DFT results

We ran r2SCAN on an O atom (bonded to 2 In and 1 Ga; to 3 In and 1 Ga without the defect; 2.24 Å from the defect) at an O vacancy (charge +2; the missing O was bonded to 3 In and 1 Ga; nearest metals In at 2.1 Å, Ga at 2.3 Å, In at 2.5 Å, In at 3.0 Å and Ga at 3.3 Å) in glassy InGaZnO4 (remark: such values missed their lab check; a learned potential made the glass; includes a lasting rearrangement of the glass) and found that its ¹⁷O C_Q is 6.17 MHz and its electric field gradient asymmetry parameter is 0.25.